First-principles data

LDA predicts that TiNi2Cu [P4/mmm] has a density of states within about 0.2 eV of the Fermi level of 0.413 states/eV per atom and a mean Fermi velocity of 4.080 10⁵ m/s.
rSCAN gives AlLa [Pm$\bar{3}$m, cubic] a density of states within about 0.2 eV of the Fermi level of 0.309 states/eV per atom and a mean Fermi velocity of 5.259 10⁵ m/s.
LDA gives SnVS$_2$Se$_2$ [P$\bar{3}$m1, trigonal] (under biaxial strain of +2% in the (0001) plane, other dimensions fixed) a density of states within about 0.2 eV of the Fermi level of 0.412 states/eV per atom, a spin polarisation near the Fermi level of 76.93 % and a largest spin moment on one atom of 1.164 μB.
PBEsol predicts that SnSi$_4$C$_3$Ge$_2$ [Cm, monoclinic] has a density of states within about 0.2 eV of the Fermi level of 0.111 states/eV per atom.
PBEsol gives Ga$_2$Mg [P6/mmm, hexagonal] a density of states within about 0.2 eV of the Fermi level of 0.344 states/eV per atom, a Drude plasma energy (mean over directions) of 10.05 eV, a Drude plasma energy (in the basal plane) of 9.740 eV, a Drude plasma energy (along c) of 10.65 eV, a resistivity times mean free path, ρλ (mean over directions) of 7.242 10⁻¹⁶ Ω m² and a resistivity times mean free path, ρλ (in the basal plane) of 7.646 10⁻¹⁶ Ω m².
PBEsol gives Ni$_2$PtHf [P4/mmm, tetragonal] (in the HfPtPd$_2$ lattice) a density of states within about 0.2 eV of the Fermi level of 0.394 states/eV per atom, a mean Fermi velocity of 2.176 10⁵ m/s and a largest spin moment on one atom of 0.000 μB.
PBEsol predicts that NbZrHf$_2$N$_4$ [P3m1, trigonal] has a density of states within about 0.2 eV of the Fermi level of 0.349 states/eV per atom, a shear modulus (Hill average) of 164.8 GPa, a Young's modulus (Hill average) of 415.2 GPa, an elastic constant C11 of 533.9 GPa, an elastic constant C12 of 158.9 GPa and an elastic constant C13 of 162.8 GPa.
r2SCAN gives Ti$_4$GeC$_2$Sb [P$\bar{6}$m2, hexagonal] a density of states within about 0.2 eV of the Fermi level of 0.531 states/eV per atom.
HSE06 predicts that LuCaS$_2$ [R$\bar{3}$m, rhombohedral] has a density of states within about 0.2 eV of the Fermi level of 0.275 states/eV per atom and a mean Fermi velocity of 7.671 10⁵ m/s.
PBEsol gives ordered ZnGa$_{0.5}$Al$_{0.5}$ [C2/m, monoclinic] (under 16 GPa) a density of states within about 0.2 eV of the Fermi level of 0.275 states/eV per atom and a mean Fermi velocity of 13.90 10⁵ m/s.
HISS gives In$_2$SiO [I$\bar{4}$2d, tetragonal] a density of states within about 0.2 eV of the Fermi level of 0.039 states/eV per atom.
rev-vdW-DF2 predicts that Pd$_2$V$_3$ [I4/mmm, tetragonal] (in the V$_3$Au$_2$ lattice) has a density of states within about 0.2 eV of the Fermi level of 0.966 states/eV per atom.
When SnCo2Mn (Fm-3m) is measured, the ordered moment is 3.6 μB (L2_1, for Mn). r²SCAN+rVV10 gives full-Heusler SnCo$_2$Mn a density of states within about 0.2 eV of the Fermi level of 0.410 states/eV per atom, a mean Fermi velocity of 5.030 10⁵ m/s, a spin polarisation near the Fermi level of 24.59 % and a largest spin moment on one atom of 3.439 μB.
r2SCAN gives AlCuNiTa [F$\bar{4}$3m, cubic] (in the TaIrCuAl lattice) a density of states within about 0.2 eV of the Fermi level of 0.461 states/eV per atom, a mean Fermi velocity of 4.547 10⁵ m/s and a largest spin moment on one atom of 0.000 μB.
r²SCAN+SOC gives TaHfN [Cmmm, orthorhombic] a density of states within about 0.2 eV of the Fermi level of 0.477 states/eV per atom.
OFR2 predicts that YGe$_2$ [I4/mmm, tetragonal] has a density of states within about 0.2 eV of the Fermi level of 0.349 states/eV per atom and a mean Fermi velocity of 7.833 10⁵ m/s.
rev-vdW-DF2 gives LaIrZn [P-6m2] (+0.8% uniaxial strain along [1-100]) a density of states within about 0.2 eV of the Fermi level of 0.495 states/eV per atom, a mean Fermi velocity of 4.165 10⁵ m/s, an energy relative to the unstrained cell of 0.098 meV/atom and a uniaxial stress, positive in tension of 0.109 GPa.
r²SCAN+SOC gives YSrSi [I4/mmm, tetragonal] (in the SrYGa lattice) a density of states within about 0.2 eV of the Fermi level of 0.781 states/eV per atom.
PBEsol predicts that Cd$_2$Al$_3$ZnCa$_3$ [P$\bar{6}$2m, hexagonal] has a density of states within about 0.2 eV of the Fermi level of 0.411 states/eV per atom, a shear modulus (Hill average) of 35.10 GPa, a Young's modulus (Hill average) of 85.51 GPa, an elastic constant C11 of 84.48 GPa, an elastic constant C12 of 32.40 GPa and an elastic constant C13 of 31.23 GPa.
PBEsol predicts that PdPtMgSi [F$\bar{4}$3m, cubic] has a density of states within about 0.2 eV of the Fermi level of 0.399 states/eV per atom, a mean Fermi velocity of 7.952 10⁵ m/s, a shear modulus (Hill average) of 26.04 GPa, a Young's modulus (Hill average) of 74.20 GPa, an elastic constant C11 of 180.6 GPa and an elastic constant C12 of 155.7 GPa.
PBEsol gives SrZnSi [P63/mmc] a density of states within about 0.2 eV of the Fermi level of 0.257 states/eV per atom.
PBEsol gives MoKCl$_6$ [R$\bar{3}$, rhombohedral] a density of states within about 0.2 eV of the Fermi level of 0.729 states/eV per atom, a spin polarisation near the Fermi level of 99.55 %, a shear modulus (Hill average) of 3.05 GPa, a Young's modulus (Hill average) of 8.29 GPa, an elastic constant C11 of 16.18 GPa and an elastic constant C12 of 8.40 GPa.
PBEsol predicts that Ti$_2$CSi [Pmn2$_1$, orthorhombic] has a density of states within about 0.2 eV of the Fermi level of 0.358 states/eV per atom, a shear modulus (Hill average) of 104.5 GPa, a Young's modulus (Hill average) of 259.6 GPa, a Poisson's ratio (Hill average) of 0.242, a longitudinal speed of sound in a polycrystal of 8.074 km/s and a transverse speed of sound in a polycrystal of 4.712 km/s.
r2SCAN gives SnZnCd [P6$_3$mc, hexagonal] (in the MgZnSn lattice) a density of states within about 0.2 eV of the Fermi level of 0.321 states/eV per atom, a Drude plasma energy (mean over directions) of 6.700 eV, a Drude plasma energy (in the basal plane) of 6.940 eV, a Drude plasma energy (along c) of 6.192 eV, a resistivity times mean free path, ρλ (mean over directions) of 11.66 10⁻¹⁶ Ω m² and a resistivity times mean free path, ρλ (in the basal plane) of 10.74 10⁻¹⁶ Ω m².
AM05 predicts that Mo3Ir [Pm-3n] has a density of states within about 0.2 eV of the Fermi level of 1.094 states/eV per atom.
LDA predicts that Ru$_2$LaSi$_2$N [I4/mmm, tetragonal] has a density of states within about 0.2 eV of the Fermi level of 0.290 states/eV per atom.
vdW-DF2 gives PbNi$_2$Sc$_2$ [Immm, orthorhombic] a density of states within about 0.2 eV of the Fermi level of 0.639 states/eV per atom.
HSE06 predicts that Sn$_2$Ag$_2$LaBa [P$\bar{3}$m1, trigonal] has a density of states within about 0.2 eV of the Fermi level of 0.297 states/eV per atom.
HSE06 gives PtZn2 [I4/mmm] a density of states within about 0.2 eV of the Fermi level of 0.319 states/eV per atom and a mean Fermi velocity of 7.978 10⁵ m/s.
vdW-DF2 gives SrCoZn6 [P4/mmm] a density of states within about 0.2 eV of the Fermi level of 0.793 states/eV per atom, a spin polarisation near the Fermi level of -24.30 % and a largest spin moment on one atom of 0.758 μB.
LDA predicts that C5Ge2Si3 [Imm2] has a density of states within about 0.2 eV of the Fermi level of 0.301 states/eV per atom.
HSE06 predicts that HfZr$_2$N$_3$ [Immm, orthorhombic] has a density of states within about 0.2 eV of the Fermi level of 0.273 states/eV per atom.